bare NiSi (010) substrate (Pnma axes, b < a, c), surface Ni atom (bonded to H and 4 Si, and to B of the adsorbate; 0.2 Å above the adsorbate-free surface's top heavy atom) beside intact adsorbed BH3, adsorbed at a surface density of 0.89 × 10¹⁴ per cm² | PBEsol ΔSCF on r²SCAN+rVV10 geometries (remark: its lab check passed, but had no case like this; the thin slab distorts; the surface is metastable, as it has a lower form) | Ni 2p3/2 core-level shift with respect to the substrate line: -0.61 eV